DFT results

Formula & Space group & Functional & E$_f$ [eV per atom] \\
\hline
Ba$_2$YAlSe$_5$ & No. 11 & r2SCAN+rVV10 & -1.96 \\